First-principles data

HISS run on interstitial H near the Ge(001)/GeO2 interface, on the a-GeO2 side, 0.3 Å from interface 1, bonds: 1 O at charge +1, 1 Ge at charge -1 (remark: one site in one model; one charge is only metastable; includes a wider rearrangement of the stack; the H stays a proton, with its electrons on the stack's own atoms; not converged with the cell's size; the same calculation in HSE06 missed its lab check) finished: trap energy ET − EV for the +1/0 transition, referenced to the Ge valence band = 1.89 eV, trap energy ET − EV for the 0/-1 transition, referenced to the Ge valence band = -0.37 eV
HSE run on an O vacancy near the interface of HfO2 on Ge(001), 3.5 Å into the amorphous HfO2 from interface 2, the lower (001) face of Ge against HfO2, at a site bonded to 3 Hf (remark: one site in one model; the defect moves or rebonds away from this site; a lower structure may be missing; this method missed its lab check) finished: trap energy ET − EV for the +2/0 transition, referenced to the Ge valence band = 0.51 eV, separation of the Ge conduction-band bottom from the +2/0 charge-state transition level, E_CBM − ε = 0.15 eV, (+2/0) charge transition level above the a-HfO2 VBM = 2.27 eV, separation between the amorphous HfO2 conduction-band edge and the +2/0 trap level, EC − Et = 3.28 eV
HISS run on V_Si near the pseudomorphic Ge/Si(001) interface, Si side of interface 1, 0.7 Å in, 2×Ge + 2×Si bonding (remark: one site in one model; a nearby site is lower; a lower state of another sort isn't counted; the same calculation in HSE06 missed its lab check) finished: trap energy ET − EV for the -1/-2 transition, referenced to the Ge valence band = 0.36 eV
r²SCAN run on near-interfacial oxygen vacancy in the SiO2/Ge(001) system, d = 0.7 Å from interface 2 into a-SiO2, first shell 1 Ge / 1 Si (remark: one site in one model; one charge is only metastable; the same calculation in HSE06 missed its lab check) finished: trap energy ET − EV for the +2/+1 transition, referenced to the Ge valence band = -0.50 eV, trap energy ET − EV for the +2/0 transition, referenced to the Ge valence band = -1.15 eV, trap energy ET − EV for the +1/0 transition, referenced to the Ge valence band = -1.80 eV